[mBJ] K2 Pb1 S4 Zn2 in C2/m: calculated minimum direct band gap = 2.709 eV
[rev-vdW-DF2] F1 Hg1 in I4/mmm: calculated minimum direct band gap = 2.452 eV
[PBEsol] ordered Mg0.125Hg0.5Zn0.375S in P3m1: calculated minimum direct band gap = 0.436 eV
[OFR2] O3 Sb1 Sc1 in R3m: calculated minimum direct band gap = 3.556 eV
[HSE06+D3] Br2 C1 Se4 in Pna2_1, uniaxial [010] strain of +1.5%, laterally clamped: calculated minimum direct band gap = 2.697 eV, energy relative to the unstrained structure = 0.043 meV per atom, tension-positive uniaxial stress = 0.123 GPa
[MS-B86bl] ordered Cd0.5Zn0.5Te in Pna2_1: calculated minimum direct band gap = 1.106 eV
[HSE06] ordered Ga0.75Al0.25As0.75Sb0.25 in R3m, (0001) in-plane biaxial strain of -1.2%: calculated minimum direct band gap = 0.719 eV, energy relative to the unstrained structure = 3.718 meV per atom, mean in-plane normal stress in the tension-positive convention = -1.993 GPa
[mBJ] AlBNP in C2/m, at 10 GPa: calculated minimum direct band gap = 2.392 eV
[PBEsol] tetragonal WO3 in P4/ncc, +1.5% [001] uniaxial strain: calculated minimum direct band gap = 1.037 eV [expt.: unstrained WO3 (P21/c): smallest direct gap 3.5 eV (direct optical gap, photoelectrochemical)]
[DD-r²SCANH] Br4 Ge1 Pb1 in C2: calculated minimum direct band gap = 4.058 eV
[r²SCANh] C10H22Cl4Se2Sn in C2/c, pressurized to 2 GPa: calculated minimum direct band gap = 3.985 eV
[HSE06+D3] CO2 in P42/mnm: calculated minimum direct band gap = 8.740 eV, G_VRH = 2.70 GPa, Hill Young's modulus EH = 7.08 GPa, second-order elastic constant C11 = 6.38 GPa, second-order elastic constant C12 = 5.84 GPa, second-order elastic constant C13 = 5.51 GPa [expt.: CO2 (solid, Pa-3): Young's modulus 13.12 GPa (80 K)]
[HSE06@PBE] ordered Hf0.5Zr0.5OSe in Pmm2, pressurized to 2 GPa: calculated minimum direct band gap = 1.837 eV
[B3LYP] Ba1 Cd2 K2 Se4 in C2/m: calculated minimum direct band gap = 2.547 eV
[HSE12] Mg2 O4 Ti1 in Imma, pressurized to 12 GPa: calculated minimum direct band gap = 5.756 eV
[r²SCAN+rVV10] Cs2AsGeH in P21/m: calculated minimum direct band gap = 0.558 eV
[LDA] Ca4 Se1 Sr2 Te5 in C2/m, +2% [010] uniaxial strain: calculated minimum direct band gap = 2.307 eV
[GW (G₀W₀@r²SCAN)] ordered Cd0.4Hg0.2Zn0.4Te in I-4m2: calculated minimum direct band gap = 1.562 eV
[r²SCAN+D4] ordered Mg0.25Cd0.75Se0.25Te0.75 in Amm2: calculated minimum direct band gap = 1.167 eV
[r²SCAN+D3(BJ)] ordered GaTe0.5S0.5 in P-3m1: calculated minimum direct band gap = 0.277 eV
[SOGGA11] O3 S1 in P-42_1c: calculated minimum direct band gap = 5.910 eV
[HSE03] C4H9AsO4S in Pc: calculated minimum direct band gap = 5.079 eV
[evGW0@r²SCAN] C14H14I2N2OZn in P-1: calculated minimum direct band gap = 4.364 eV
[HSE06] C2 N4 Si1 in Pn-3m, +3.6% biaxial strain in (111), no Poisson relaxation: calculated minimum direct band gap = 5.505 eV, median ħω of optical transitions = 7.692 eV, energy relative to the unstrained structure = 37.07 meV per atom, mean in-plane normal stress in the tension-positive convention = 7.731 GPa